Formula & Symmetry & Case & Method & Remark & Result & lab value \\
\hline
ordered Mg0.8Cd0.2S & R-3m, #166 & - & HSE & - & calculated least direct gap 3.46 eV & - \\
claudetite (As2O3) & P21/c & temperature: 300 & r²SCAN+rVV10 & - & lattice thermal conductivity in r2SCAN with dispersion forces at 300 K in the best direction 3.6 W/(m K); mean lattice thermal conductivity with one isotope of each element at 300 K by the Boltzmann equation in r2SCAN 2.13 W/(m K); share of the heat-carrying phonons' scattering that is by four-phonon collisions at 300 K by the Boltzmann equation in r2SCAN 23.0 %; free path beyond which half of the heat is carried at 300 K by the Boltzmann equation in r2SCAN 14.0 nm; lattice thermal conductivity along a at 300 K by the Boltzmann equation in r2SCAN 1.67 W/(m K); lattice thermal conductivity along b at 300 K by the Boltzmann equation in r2SCAN 1.14 W/(m K) & - \\
CaLaIn6 & Fm-3m, #225 & - & r²SCAN & - & ratio of the second-greatest to the greatest of the three principal plasma energies 1; share of sunlight that a flat surface absorbs 23 %; transmittance of daylight through a film 10 nm thick 22 %; plasmonic quality −ε1/ε2 at 800 nm 0.79; reflectance at 800 nm 77 %; contrast of the reflectance between polarisations at 800 nm 0 points & - \\
KBiCl4 & P-1, #2 & - & r²SCAN+rVV10 & - & formation energy -1.61 eV/atom & - \\
Ti2NbC2 (131) surface & C2/c, #15 & - & r²SCAN & - & work function 3.89 eV & - \\
RbSr2BiO5 & Immm, #71 & - & r²SCAN & - & volume 17.2 Å³/atom & - \\
YAg3Te3 & P-31m, #162 & - & r²SCAN+rVV10 & - & formation energy -0.64 eV/atom & - \\
iron sesquioxide (Fe2O3) & I4_1/amd, #141 & - & r²SCAN+U & - & formation energy -1.65 eV/atom & Fe2O3 (hematite, R-3c): formation enthalpy -824.4 kJ/mol (298 K) \\
YScPd4SnGe & P4/mmm, #123 & - & r²SCAN & - & magnetic moment 0.00 μB/atom & - \\
In2SeS & R3m & - & r²SCAN+rVV10 & - & density 5.07 g/cm³; energy above competing phases 13 meV/atom; cohesive energy 3.44 eV/atom & - \\
Ta2NbB2 & P4/mbm, #127 & - & r²SCAN & - & calculated band gap 0.00 eV & - \\
Ti3Mn3GaGe2 & P-62m, #189 & - & r²SCAN & - & shear modulus 72 GPa; Young's modulus 179 GPa & - \\
Nb5C4O & R-3m, #166 & - & r²SCAN & - & bulk modulus 274 GPa & - \\
HfTiO4 & C2/c & - & r²SCAN & - & shear modulus 97 GPa; Young's modulus 255 GPa & - \\
Co4Rh2O9 & P-3c1, #165 & - & r²SCAN & - & formation energy -1.16 eV/atom & - \\
PbZrS3 & Pnma, #62 & temperature: 600, bands: hse06, carriers: electrons, doping: 19 & phonons at Γ and the response to a field (r²SCAN+rVV10) & - & static permittivity, as AMSET was given it 68.7; polar phonon's effective energy 35 meV & - \\
Pd5AgHg2 (100) surface & P4/mmm, #123 & - & r²SCAN & - & surface energy 1.19 J/m2 & - \\
ZnBeS2 & I-42d, #122 & carriers: both & a thermal average over PBEsol's bands (fitted to HSE06's, with spin-orbit coupling) & - & holes' conductivity mass on HSE06's bands 0.885 mₑ & - \\
tetragonal BiOI & P4/nmm & - & r²SCAN & - & shear modulus 16 GPa; Young's modulus 40 GPa & - \\
CsHg2AlSe4 & P3121 & temperature: 300 & r²SCAN & - & lattice thermal conductivity along c at 300 K by the Boltzmann equation in r2SCAN 0.23 W/(m K) & - \\
Y6Bi2O6Te & I4/mmm, #139 & - & r²SCAN & - & bulk modulus 79 GPa & - \\
K2ZnV2O7 & P42/mnm & - & r²SCAN+rVV10 & - & density 3.07 g/cm³; energy above competing phases -12 meV/atom; cohesive energy 5.21 eV/atom & - \\
Re4Os4Ge13 (001) surface & C2/c, #15 & - & r²SCAN & may be polar & surface energy 1.54 J/m2 & - \\
Sc2Hf5N8 & I4/mmm & - & GGA-PBEsol & - & density 10.18 g/cm³; energy above competing phases 42 meV/atom; states at Fermi level 0.13 per eV per atom & - \\
Zn7O6S & P6_3, #173 & - & r²SCAN & - & density 5.48 g/cm³; energy above competing phases 34 meV/atom; cohesive energy 3.67 eV/atom & - \\
MgZnO2 & P3m1 & temperature: 300, grain: 20 & Boltzmann equation in PET-MAD, on a structure that the potential relaxed and DFT didn't & - & mean lattice thermal conductivity in grains of 20 nm at 300 K by the Boltzmann equation in a learned potential 12.37 W/(m K) & - \\
c-boron nitride (331) surface & - & - & DFT-LDA & may be polar & surface energy 4.47 J/m2 & - \\
yttrium zirconate (Y2Zr2O7) & P-1, #2 & - & r²SCAN & - & volume 13.0 Å³/atom & - \\
Co3RuGa4 & Im-3m, #229 & - & GGA-PBEsol & - & calculated band gap 0.00 eV & - \\
LiSi11B6 & P-1, #2 & - & r²SCAN & - & density 2.29 g/cm³; energy above competing phases 223 meV/atom; cohesive energy 4.88 eV/atom & - \\
RbCuHfS3 & Cmcm, #63 & - & r²SCAN & - & density 5.23 g/cm³; energy above competing phases -98 meV/atom; cohesive energy 4.80 eV/atom & - \\
Sc2ZrS5 & C2/m & (100) surface & r²SCAN & - & ionization potential 6.42 eV & - \\